Computed values

* clean Ru(0001) surface, Hf(NO3)4 adsorbed on a full inhibitor layer of acetic acid (bound by AcOH → C2H3O2* + ½ H2; 7.6 per nm²), less one molecule per cell,, 1.57 nm² supercell: transition-state theory on rev-vdW-DF2//r2SCAN+rVV10 (remark: not checked against measurements; the adsorbed precursor has a lower state, perhaps behind a barrier; the adsorbed precursor is ionized, so this holds only at about one per cell; with estimated vibrations) Arrhenius activation energy of molecular desorption (250 °C) 0.68 eV, log10 of the rate constant of molecular desorption in s⁻¹ (150 °C) 9.5, log10 of the rate constant of molecular desorption in s⁻¹ (250 °C) 11.1, log10 of the rate constant of molecular desorption in s⁻¹ (350 °C) 12.1